Relaxed structures from a DFT study of a neutral Si atom on Ga's site in clean GaAs(001)-c(4×4)β, strained by +3.0% in its plane

They can include metastable forms and reference structures, such as a clean host or a free molecule. Learned potentials proposed many of the starting structures, and made any amorphous part.

A slab (As62Ga47H12Si, net moment 1 μB), relaxed in r2SCAN+rVV10 with the first 28 atoms held:
122
Lattice="11.6343 0 0 0 11.6343 0 0 0 32.5" pbc="T T F"
H 3.525 0.616 6
H 9.342 0.616 6
H 5.201 2.292 6
H 11.018 2.292 6
H 0.616 3.525 6
H 6.433 3.525 6
H 3.525 6.433 6
H 9.342 6.433 6
H 5.201 8.109 6
H 11.018 8.109 6
H 0.616 9.342 6
H 6.433 9.342 6
As 4.363 1.454 6.968
As 10.18 1.454 6.968
As 1.454 4.363 6.968
As 7.271 4.363 6.968
As 4.363 7.271 6.968
As 10.18 7.271 6.968
As 1.454 10.18 6.968
As 7.271 10.18 6.968
Ga 0 0 8.35
Ga 5.817 0 8.35
Ga 2.909 2.909 8.35
Ga 8.726 2.909 8.35
Ga 0 5.817 8.35
Ga 5.817 5.817 8.35
Ga 2.909 8.726 8.35
Ga 8.726 8.726 8.35
As 1.461 1.416 9.722
As 7.28 1.411 9.729
As 4.319 4.371 9.731
As 10.142 4.37 9.717
As 1.467 7.231 9.728
As 7.279 7.233 9.717
As 4.325 10.187 9.72
As 10.14 10.193 9.73
Ga 5.772 2.862 11.069
Ga 11.595 2.874 11.064
Ga 2.832 5.743 11.148
Ga 8.651 5.742 11.111
Ga 5.782 8.687 11.062
Ga 11.608 8.697 11.068
Ga 2.835 11.559 11.121
Ga 8.65 11.56 11.148
As 10.133 7.223 12.43
As 4.311 1.398 12.451
As 10.136 1.428 12.462
As 1.369 4.295 12.507
As 7.21 4.3 12.476
As 4.335 7.231 12.459
As 1.4 10.121 12.496
As 7.201 10.097 12.504
Ga 2.851 2.836 13.843
Ga 5.763 5.747 13.842
Ga 11.562 5.798 13.849
Ga 8.707 8.658 13.839
Ga 11.584 11.601 13.843
Ga 8.656 2.859 13.851
Ga 2.881 8.675 13.852
Ga 5.744 11.572 13.852
As 1.396 1.405 15.232
As 7.218 1.39 15.195
As 4.299 4.31 15.191
As 1.412 7.218 15.195
As 10.126 10.136 15.19
As 10.086 4.352 15.273
As 7.258 7.179 15.255
As 4.318 10.118 15.254
Ga 5.76 2.854 16.539
Ga 11.586 8.679 16.539
Ga 2.846 5.754 16.569
Si 8.662 5.77 16.626
Ga 2.846 11.582 16.635
Ga 8.675 11.582 16.569
Ga 11.59 2.849 16.656
Ga 5.777 8.663 16.661
As 7.228 4.313 17.934
As 10.122 7.206 17.929
As 4.325 1.442 17.96
As 10.124 1.358 17.965
As 1.441 4.309 17.972
As 4.272 7.19 17.962
As 1.357 10.109 17.967
As 7.243 10.162 17.968
Ga 8.695 2.826 19.331
Ga 5.693 5.719 19.348
Ga 11.605 5.74 19.332
Ga 2.821 8.665 19.332
Ga 8.716 8.738 19.349
Ga 5.765 11.615 19.332
Ga 2.874 2.857 19.399
Ga 11.574 11.561 19.399
As 7.215 7.218 20.533
As 10.185 4.248 20.64
As 4.248 10.185 20.618
As 1.404 1.394 20.705
As 7.216 1.416 20.735
As 1.383 7.217 20.736
As 4.293 4.282 20.856
As 10.151 10.14 20.857
Ga 8.681 5.752 21.816
Ga 5.746 8.689 21.811
Ga 11.605 2.828 22.127
Ga 2.84 11.592 22.122
Ga 8.746 0.124 22.226
Ga 5.688 2.679 22.238
Ga 2.675 5.686 22.226
Ga 0.12 8.746 22.239
As 7.317 4.429 23.332
As 10.005 7.116 23.331
As 4.425 7.318 23.323
As 7.116 10.009 23.325
As 4.192 1.306 23.675
As 10.244 1.487 23.674
As 1.314 4.188 23.675
As 1.492 10.24 23.676
As 6.325 6.321 24.702
As 8.114 8.109 24.702
As 9.165 3.454 24.752
As 10.981 5.268 24.752
As 3.459 9.157 24.752
As 5.276 10.976 24.753

A slab (As62Ga47H12Si), relaxed in r2SCAN+rVV10 with the first 28 atoms held:
122
Lattice="11.6343 0 0 0 11.6343 0 0 0 32.5" pbc="T T F"
H 3.525 0.616 6
H 9.342 0.616 6
H 5.201 2.292 6
H 11.018 2.292 6
H 0.616 3.525 6
H 6.433 3.525 6
H 3.525 6.433 6
H 9.342 6.433 6
H 5.201 8.109 6
H 11.018 8.109 6
H 0.616 9.342 6
H 6.433 9.342 6
As 4.363 1.454 6.968
As 10.18 1.454 6.968
As 1.454 4.363 6.968
As 7.271 4.363 6.968
As 4.363 7.271 6.968
As 10.18 7.271 6.968
As 1.454 10.18 6.968
As 7.271 10.18 6.968
Ga 0 0 8.35
Ga 5.817 0 8.35
Ga 2.909 2.909 8.35
Ga 8.726 2.909 8.35
Ga 0 5.817 8.35
Ga 5.817 5.817 8.35
Ga 2.909 8.726 8.35
Ga 8.726 8.726 8.35
As 1.457 1.416 9.724
As 7.279 1.415 9.723
As 4.323 4.371 9.725
As 10.146 4.369 9.722
As 1.463 7.231 9.726
As 7.278 7.237 9.722
As 4.325 10.183 9.723
As 10.14 10.189 9.728
Ga 5.781 2.871 11.066
Ga 11.597 2.872 11.08
Ga 2.835 5.741 11.133
Ga 8.658 5.75 11.114
Ga 5.78 8.689 11.078
Ga 11.598 8.688 11.074
Ga 2.826 11.552 11.116
Ga 8.649 11.562 11.133
As 4.31 1.399 12.434
As 10.131 7.222 12.447
As 10.123 1.414 12.463
As 1.399 4.295 12.507
As 7.216 4.306 12.477
As 4.322 7.216 12.461
As 1.393 10.116 12.494
As 7.201 10.126 12.505
Ga 2.86 2.812 13.845
Ga 5.791 5.775 13.846
Ga 11.568 5.769 13.848
Ga 2.868 8.666 13.848
Ga 8.678 8.663 13.843
Ga 11.572 11.589 13.844
Ga 8.685 2.886 13.851
Ga 5.718 11.581 13.85
As 1.396 1.396 15.228
As 7.183 1.433 15.22
As 4.343 4.277 15.221
As 10.13 4.315 15.246
As 1.412 7.206 15.193
As 7.222 7.223 15.233
As 4.306 10.119 15.246
As 10.112 10.136 15.193
Si 5.76 2.852 16.56
Ga 11.588 2.851 16.627
Ga 2.846 5.759 16.595
Ga 8.661 5.766 16.61
Ga 5.772 8.667 16.634
Ga 11.586 8.677 16.559
Ga 2.847 11.583 16.604
Ga 8.672 11.579 16.595
As 4.358 1.471 17.933
As 7.149 4.239 17.938
As 10.125 1.364 17.959
As 1.425 4.32 17.967
As 4.274 7.203 17.962
As 10.151 7.235 17.954
As 1.372 10.124 17.958
As 7.244 10.146 17.969
Ga 8.662 2.789 19.336
Ga 5.659 5.695 19.346
Ga 11.603 5.778 19.338
Ga 2.817 8.672 19.337
Ga 8.746 8.727 19.346
Ga 5.803 11.613 19.339
Ga 2.873 2.904 19.389
Ga 11.57 11.558 19.386
As 7.217 7.196 20.501
As 10.166 4.251 20.602
As 4.246 10.206 20.604
As 1.419 1.398 20.658
As 7.22 1.398 20.779
As 1.396 7.222 20.76
As 4.286 4.291 20.877
As 10.15 10.141 20.856
Ga 8.677 5.742 21.81
Ga 5.748 8.684 21.776
Ga 11.607 2.827 22.079
Ga 2.83 11.614 22.111
Ga 8.758 0.097 22.243
Ga 2.683 5.699 22.244
Ga 0.108 8.748 22.244
Ga 5.691 2.694 22.259
As 7.334 4.419 23.341
As 10.007 7.097 23.327
As 4.42 7.346 23.314
As 7.102 10 23.311
As 10.296 1.453 23.643
As 1.332 4.156 23.64
As 4.162 1.339 23.667
As 1.458 10.281 23.656
As 9.193 3.419 24.725
As 10.999 5.246 24.724
As 6.31 6.33 24.681
As 8.104 8.112 24.682
As 3.435 9.183 24.722
As 5.263 10.992 24.721

A slab (As62Ga47H12Si, net moment 1 μB), relaxed in r2SCAN+rVV10 with the first 28 atoms held:
122
Lattice="11.6343 0 0 0 11.6343 0 0 0 32.5" pbc="T T F"
H 3.525 0.616 6
H 9.342 0.616 6
H 5.201 2.292 6
H 11.018 2.292 6
H 0.616 3.525 6
H 6.433 3.525 6
H 3.525 6.433 6
H 9.342 6.433 6
H 5.201 8.109 6
H 11.018 8.109 6
H 0.616 9.342 6
H 6.433 9.342 6
As 4.363 1.454 6.968
As 10.18 1.454 6.968
As 1.454 4.363 6.968
As 7.271 4.363 6.968
As 4.363 7.271 6.968
As 10.18 7.271 6.968
As 1.454 10.18 6.968
As 7.271 10.18 6.968
Ga 0 0 8.35
Ga 5.817 0 8.35
Ga 2.909 2.909 8.35
Ga 8.726 2.909 8.35
Ga 0 5.817 8.35
Ga 5.817 5.817 8.35
Ga 2.909 8.726 8.35
Ga 8.726 8.726 8.35
As 1.461 1.416 9.718
As 7.284 1.414 9.728
As 4.322 4.375 9.73
As 10.142 4.37 9.72
As 1.463 7.228 9.729
As 7.278 7.234 9.719
As 4.324 10.188 9.717
As 10.136 10.189 9.73
Ga 5.789 2.879 11.068
Ga 11.599 2.871 11.064
Ga 2.832 5.742 11.148
Ga 8.651 5.743 11.119
Ga 5.778 8.691 11.061
Ga 11.59 8.68 11.069
Ga 2.834 11.56 11.113
Ga 8.65 11.561 11.148
As 4.316 1.405 12.432
As 10.126 7.217 12.448
As 10.15 1.416 12.462
As 1.382 4.282 12.507
As 7.215 4.307 12.493
As 4.321 7.245 12.458
As 1.393 10.116 12.478
As 7.187 10.111 12.503
Ga 2.888 2.841 13.842
Ga 5.766 5.784 13.843
Ga 2.843 8.672 13.849
Ga 8.668 8.654 13.843
Ga 5.748 11.61 13.848
Ga 11.58 11.564 13.843
Ga 8.692 2.864 13.851
Ga 11.556 5.76 13.851
As 7.228 1.401 15.194
As 4.308 4.322 15.191
As 1.4 7.208 15.194
As 7.21 7.225 15.235
As 10.113 10.127 15.191
As 1.44 1.363 15.254
As 10.128 4.307 15.254
As 4.272 10.165 15.273
Ga 5.755 2.85 16.537
Ga 11.59 8.684 16.538
Ga 2.845 5.756 16.57
Ga 8.656 5.771 16.641
Si 2.846 11.584 16.62
Ga 8.672 11.583 16.57
Ga 11.586 2.853 16.656
Ga 5.775 8.665 16.664
As 4.273 1.395 17.932
As 1.405 10.161 17.938
As 10.111 1.371 17.964
As 1.428 4.323 17.971
As 7.174 4.268 17.963
As 4.278 7.184 17.962
As 10.166 7.26 17.956
As 7.25 10.156 17.969
Ga 8.653 2.83 19.331
Ga 5.691 5.686 19.35
Ga 11.6 5.783 19.331
Ga 2.856 8.669 19.333
Ga 8.75 8.74 19.35
Ga 5.763 11.58 19.333
Ga 2.832 2.862 19.398
Ga 11.569 11.604 19.397
As 7.217 7.216 20.509
As 10.175 4.259 20.613
As 4.252 10.182 20.644
As 1.395 1.404 20.726
As 7.197 1.403 20.737
As 1.396 7.237 20.737
As 4.277 4.269 20.855
As 10.165 10.157 20.855
Ga 8.676 5.757 21.799
Ga 5.763 8.672 21.813
Ga 11.579 2.855 22.12
Ga 2.835 11.597 22.139
Ga 8.741 0.123 22.224
Ga 5.675 2.674 22.241
Ga 2.675 5.692 22.223
Ga 0.126 8.758 22.241
As 7.313 4.433 23.317
As 10.001 7.12 23.316
As 4.434 7.309 23.325
As 7.125 10 23.328
As 4.19 1.306 23.691
As 10.227 1.504 23.665
As 1.296 4.205 23.667
As 1.493 10.243 23.692
As 6.329 6.312 24.702
As 8.122 8.103 24.702
As 9.15 3.466 24.751
As 10.967 5.283 24.75
As 3.463 9.156 24.756
As 5.276 10.97 24.755

A slab (As62Ga47H12Si), relaxed in r2SCAN+rVV10 with the first 28 atoms held:
122
Lattice="11.6343 0 0 0 11.6343 0 0 0 32.5" pbc="T T F"
H 3.525 0.616 6
H 9.342 0.616 6
H 5.201 2.292 6
H 11.018 2.292 6
H 0.616 3.525 6
H 6.433 3.525 6
H 3.525 6.433 6
H 9.342 6.433 6
H 5.201 8.109 6
H 11.018 8.109 6
H 0.616 9.342 6
H 6.433 9.342 6
As 4.363 1.454 6.968
As 10.18 1.454 6.968
As 1.454 4.363 6.968
As 7.271 4.363 6.968
As 4.363 7.271 6.968
As 10.18 7.271 6.968
As 1.454 10.18 6.968
As 7.271 10.18 6.968
Ga 0 0 8.35
Ga 5.817 0 8.35
Ga 2.909 2.909 8.35
Ga 8.726 2.909 8.35
Ga 0 5.817 8.35
Ga 5.817 5.817 8.35
Ga 2.909 8.726 8.35
Ga 8.726 8.726 8.35
As 1.462 1.414 9.721
As 7.277 1.427 9.733
As 4.322 4.37 9.719
As 10.131 4.371 9.727
As 1.474 7.231 9.732
As 7.281 7.232 9.711
As 4.327 10.174 9.728
As 10.142 10.189 9.726
Ga 5.75 2.868 11.077
Ga 11.591 2.868 11.065
Ga 2.828 5.713 11.135
Ga 8.653 5.77 11.124
Ga 5.811 8.689 11.066
Ga 11.606 8.692 11.073
Ga 2.833 11.552 11.121
Ga 8.654 11.567 11.131
As 4.312 1.392 12.448
As 10.127 1.424 12.449
As 10.139 7.225 12.443
As 1.374 4.291 12.495
As 7.175 4.339 12.512
As 4.357 7.188 12.47
As 1.407 10.108 12.494
As 7.208 10.118 12.49
Ga 2.854 2.835 13.827
Si 5.759 5.77 13.849
Ga 8.682 8.662 13.828
Ga 11.58 11.596 13.848
Ga 8.685 2.861 13.881
Ga 11.56 5.767 13.853
Ga 2.877 8.667 13.881
Ga 5.752 11.575 13.853
As 1.41 1.401 15.225
As 7.224 1.389 15.198
As 4.335 4.339 15.16
As 1.396 7.216 15.199
As 7.191 7.183 15.195
As 10.121 10.125 15.187
As 10.127 4.315 15.253
As 4.31 10.131 15.252
Ga 5.782 2.849 16.563
Ga 11.594 2.845 16.623
Ga 8.653 5.746 16.638
Ga 2.846 5.774 16.57
Ga 5.753 8.657 16.631
Ga 11.587 8.692 16.564
Ga 2.841 11.586 16.631
Ga 8.689 11.579 16.571
As 10.147 7.251 17.936
As 7.251 10.143 17.943
As 4.306 1.444 17.95
As 10.135 1.367 17.965
As 1.445 4.301 17.956
As 7.185 4.272 17.973
As 4.277 7.185 17.967
As 1.366 10.13 17.972
Ga 8.671 2.82 19.325
Ga 11.606 5.773 19.302
Ga 2.824 8.666 19.326
Ga 8.757 8.752 19.338
Ga 5.773 11.606 19.302
Ga 2.856 2.852 19.41
Ga 5.676 5.676 19.353
Ga 11.584 11.584 19.413
As 7.22 7.216 20.476
As 10.186 4.257 20.607
As 4.259 10.184 20.607
As 7.218 1.391 20.732
As 1.395 7.214 20.732
As 1.404 1.401 20.763
As 4.265 4.263 20.883
As 10.167 10.166 20.875
Ga 8.674 5.764 21.769
Ga 5.768 8.673 21.768
Ga 11.573 2.868 22.145
Ga 2.87 11.569 22.147
Ga 8.763 0.15 22.23
Ga 5.675 2.64 22.229
Ga 2.642 5.672 22.231
Ga 0.154 8.761 22.228
As 7.282 4.454 23.279
As 9.98 7.153 23.284
As 4.458 7.28 23.278
As 7.157 9.976 23.285
As 4.26 1.233 23.714
As 10.18 1.565 23.706
As 1.236 4.256 23.714
As 1.567 10.175 23.708
As 6.322 6.319 24.696
As 8.113 8.109 24.7
As 9.084 3.528 24.766
As 10.902 5.349 24.77
As 3.532 9.08 24.766
As 5.352 10.899 24.77

A slab (As62Ga47H12Si), relaxed in r2SCAN+rVV10 with the first 28 atoms held:
122
Lattice="11.6343 0 0 0 11.6343 0 0 0 32.5" pbc="T T F"
H 3.525 0.616 6
H 9.342 0.616 6
H 5.201 2.292 6
H 11.018 2.292 6
H 0.616 3.525 6
H 6.433 3.525 6
H 3.525 6.433 6
H 9.342 6.433 6
H 5.201 8.109 6
H 11.018 8.109 6
H 0.616 9.342 6
H 6.433 9.342 6
As 4.363 1.454 6.968
As 10.18 1.454 6.968
As 1.454 4.363 6.968
As 7.271 4.363 6.968
As 4.363 7.271 6.968
As 10.18 7.271 6.968
As 1.454 10.18 6.968
As 7.271 10.18 6.968
Ga 0 0 8.35
Ga 5.817 0 8.35
Ga 2.909 2.909 8.35
Ga 8.726 2.909 8.35
Ga 0 5.817 8.35
Ga 5.817 5.817 8.35
Ga 2.909 8.726 8.35
Ga 8.726 8.726 8.35
As 1.449 1.418 9.73
As 7.279 1.414 9.718
As 4.335 4.368 9.734
As 10.141 4.373 9.712
As 1.463 7.233 9.724
As 7.28 7.222 9.726
As 4.323 10.188 9.719
As 10.14 10.2 9.733
Ga 5.777 2.84 11.077
Ga 11.597 2.903 11.069
Ga 2.838 5.745 11.131
Ga 8.677 5.746 11.124
Ga 5.776 8.683 11.061
Ga 11.602 8.696 11.072
Ga 2.828 11.556 11.121
Ga 8.622 11.557 11.135
As 4.307 1.396 12.449
As 4.329 7.222 12.445
As 10.134 7.23 12.444
As 10.094 1.452 12.474
As 1.388 4.305 12.495
As 7.249 4.266 12.512
As 1.389 10.125 12.494
As 7.194 10.104 12.491
Ga 2.855 2.842 13.84
Ga 11.563 5.774 13.842
Ga 8.674 8.66 13.841
Ga 5.744 11.574 13.844
Si 8.679 2.856 13.859
Ga 5.762 5.776 13.869
Ga 2.876 8.668 13.863
Ga 11.578 11.596 13.868
As 1.41 1.397 15.227
As 7.248 1.426 15.167
As 4.296 4.314 15.191
As 10.088 4.288 15.216
As 1.398 7.212 15.197
As 7.218 7.224 15.23
As 10.125 10.123 15.192
As 4.313 10.13 15.252
Ga 11.584 2.827 16.62
Ga 5.754 2.876 16.563
Ga 2.836 5.755 16.572
Ga 8.629 5.771 16.638
Ga 5.771 8.668 16.633
Ga 11.596 8.682 16.565
Ga 2.849 11.578 16.631
Ga 8.707 11.59 16.569
As 10.158 7.238 17.937
As 7.246 10.175 17.943
As 4.316 1.433 17.952
As 10.131 1.371 17.979
As 1.414 4.305 17.957
As 7.18 4.277 17.973
As 4.272 7.189 17.953
As 1.367 10.129 17.974
Ga 8.662 2.829 19.331
Ga 5.666 5.686 19.348
Ga 11.599 5.772 19.318
Ga 2.828 8.663 19.322
Ga 8.758 8.759 19.323
Ga 5.772 11.612 19.319
Ga 2.848 2.851 19.398
Ga 11.588 11.581 19.42
As 7.215 7.226 20.462
As 10.176 4.26 20.62
As 4.256 10.183 20.612
As 7.215 1.4 20.745
As 1.396 7.217 20.737
As 1.404 1.403 20.764
As 4.255 4.266 20.874
As 10.165 10.167 20.875
Ga 8.662 5.776 21.765
Ga 5.768 8.673 21.766
Ga 8.766 0.154 22.233
Ga 5.662 2.648 22.23
Ga 11.571 2.869 22.152
Ga 2.639 5.67 22.23
Ga 0.153 8.767 22.228
Ga 2.867 11.57 22.151
As 7.273 4.463 23.276
As 9.973 7.159 23.28
As 4.456 7.282 23.275
As 7.154 9.979 23.284
As 4.256 1.235 23.718
As 10.175 1.571 23.715
As 1.231 4.263 23.719
As 1.566 10.176 23.713
As 6.312 6.321 24.692
As 8.113 8.118 24.696
As 9.076 3.54 24.767
As 10.892 5.357 24.77
As 3.534 9.079 24.768
As 5.351 10.898 24.773

A slab (As62Ga47H12Si), relaxed in r2SCAN+rVV10 with the first 28 atoms held:
122
Lattice="11.6343 0 0 0 11.6343 0 0 0 32.5" pbc="T T F"
H 3.525 0.616 6
H 9.342 0.616 6
H 5.201 2.292 6
H 11.018 2.292 6
H 0.616 3.525 6
H 6.433 3.525 6
H 3.525 6.433 6
H 9.342 6.433 6
H 5.201 8.109 6
H 11.018 8.109 6
H 0.616 9.342 6
H 6.433 9.342 6
As 4.363 1.454 6.968
As 10.18 1.454 6.968
As 1.454 4.363 6.968
As 7.271 4.363 6.968
As 4.363 7.271 6.968
As 10.18 7.271 6.968
As 1.454 10.18 6.968
As 7.271 10.18 6.968
Ga 0 0 8.35
Ga 5.817 0 8.35
Ga 2.909 2.909 8.35
Ga 8.726 2.909 8.35
Ga 0 5.817 8.35
Ga 5.817 5.817 8.35
Ga 2.909 8.726 8.35
Ga 8.726 8.726 8.35
As 1.462 1.414 9.714
As 7.266 1.418 9.734
As 4.323 4.372 9.719
As 10.153 4.368 9.727
As 1.462 7.222 9.733
As 7.281 7.233 9.717
As 4.322 10.2 9.727
As 10.14 10.188 9.726
Ga 11.595 2.843 11.068
Ga 5.78 2.9 11.079
Ga 2.86 5.745 11.135
Ga 8.656 5.745 11.118
Ga 5.784 8.694 11.06
Ga 11.594 8.683 11.074
Ga 2.806 11.555 11.127
Ga 8.644 11.559 11.13
As 10.126 1.412 12.447
As 4.325 7.239 12.443
As 10.137 7.212 12.444
As 4.274 1.438 12.476
As 1.42 4.261 12.516
As 7.218 4.308 12.491
As 1.391 10.108 12.495
As 7.193 10.12 12.489
Si 2.854 2.843 13.847
Ga 5.761 5.781 13.829
Ga 11.574 11.593 13.826
Ga 8.684 2.86 13.853
Ga 11.56 5.767 13.881
Ga 2.876 8.669 13.853
Ga 8.675 8.659 13.851
Ga 5.749 11.575 13.882
As 1.433 1.428 15.193
As 7.227 1.396 15.198
As 4.272 4.279 15.158
As 1.401 7.223 15.199
As 7.214 7.21 15.228
As 10.128 10.136 15.187
As 10.11 4.319 15.252
As 4.311 10.116 15.253
Ga 5.749 2.82 16.562
Ga 11.589 2.879 16.622
Ga 2.814 5.744 16.569
Ga 8.649 5.779 16.641
Ga 5.783 8.656 16.635
Ga 11.584 8.693 16.564
Ga 2.872 11.586 16.628
Ga 8.685 11.58 16.572
As 10.144 1.37 17.95
As 7.166 4.276 17.942
As 4.276 7.17 17.936
As 4.305 1.431 17.979
As 1.427 4.305 17.986
As 10.156 7.255 17.952
As 1.366 10.144 17.956
As 7.251 10.156 17.959
Ga 8.661 2.828 19.301
Ga 5.67 5.674 19.339
Ga 11.596 5.782 19.326
Ga 2.828 8.66 19.301
Ga 8.757 8.756 19.343
Ga 5.777 11.601 19.326
Ga 2.85 2.85 19.423
Ga 11.584 11.588 19.41
As 7.213 7.214 20.468
As 10.167 4.258 20.606
As 4.254 10.17 20.606
As 7.223 1.402 20.732
As 1.4 7.225 20.731
As 1.398 1.399 20.77
As 4.265 4.268 20.883
As 10.169 10.172 20.876
Ga 8.66 5.765 21.771
Ga 5.764 8.664 21.769
Ga 11.56 2.869 22.144
Ga 2.866 11.561 22.145
Ga 8.764 0.156 22.23
Ga 5.676 2.646 22.229
Ga 2.643 5.678 22.23
Ga 0.155 8.766 22.229
As 7.276 4.458 23.288
As 9.974 7.157 23.278
As 4.456 7.28 23.286
As 7.154 9.976 23.278
As 4.26 1.23 23.704
As 10.175 1.568 23.713
As 1.227 4.262 23.705
As 1.566 10.177 23.714
As 6.321 6.325 24.705
As 8.112 8.116 24.699
As 9.082 3.535 24.771
As 10.9 5.356 24.766
As 3.533 9.083 24.77
As 5.354 10.902 24.765
